Computed values

1. trigonal RbAg3Te2 in P-3m1, neutral Vac_Ag center, 36-atom cell: HSE06 mean outward shift of the defect site's first shell of neighbours -0.492 Å, largest shift of a host atom 0.927 Å
2. YIn7 in Fm-3m, neutral In vacancy (next to 10 In and 2 Y), 32-atom cell: r²SCAN mean outward shift of the defect site's first shell of neighbours -0.086 Å, largest shift of a host atom 0.542 Å
3. Ta3NbW2Ru2 in Pmm2, neutral W-on-Ta antisite (site 1 of 3), 32-atom cell: r²SCAN mean outward shift of the defect site's first shell of neighbours -0.016 Å, largest shift of a host atom 0.026 Å
4. Hf3Ta3NbC7 in P1, neutral Nb-on-Hf antisite (site 1 of 3), 28-atom cell: r²SCAN mean outward shift of the defect site's first shell of neighbours -0.015 Å, largest shift of a host atom 0.025 Å
5. PdAu4In2 in Cmmm, neutral Pd-on-In antisite, 28-atom cell: r²SCAN mean outward shift of the defect site's first shell of neighbours -0.029 Å, largest shift of a host atom 0.099 Å
6. triclinic Cd4Hg3Te7 in P1, neutral Cd_Hg center (site 3 of 3), 28-atom cell: r²SCAN mean outward shift of the defect site's first shell of neighbours -0.007 Å, largest shift of a host atom 0.013 Å
7. orthorhombic Cu3VSe2Te2 in Cmm2, neutral Va_Cu center (site 1 of 2), 32-atom cell: r²SCAN mean outward shift of the defect site's first shell of neighbours -0.054 Å, largest shift of a host atom 0.127 Å
8. monoclinic Pb4SnS4Se in Cm, neutral Vac_S center (site 1 of 4), 30-atom cell: r²SCAN mean outward shift of the defect site's first shell of neighbours -0.082 Å, largest shift of a host atom 0.237 Å
9. orthorhombic BaHgSnS4 in Ama2, neutral Sn_Hg center, 28-atom cell: r²SCAN mean outward shift of the defect site's first shell of neighbours 0.113 Å, largest shift of a host atom 0.294 Å
10. rhombohedral Ga8P3As5 in R3m, neutral Vac_As center (site 3 of 5), 48-atom cell: r²SCAN mean outward shift of the defect site's first shell of neighbours -0.275 Å, largest shift of a host atom 0.639 Å
11. monoclinic Ta2Mo2Se7Te in Pm, neutral Se_Mo center (next to 5 Se and 1 Te), 24-atom cell: r²SCAN+rVV10 mean outward shift of the defect site's first shell of neighbours 0.169 Å, largest shift of a host atom 0.405 Å
12. monoclinic Ta4WC2N3 in Cm, neutral Vac_N center (site 2 of 3), 30-atom cell: r²SCAN mean outward shift of the defect site's first shell of neighbours 0.022 Å, largest shift of a host atom 0.048 Å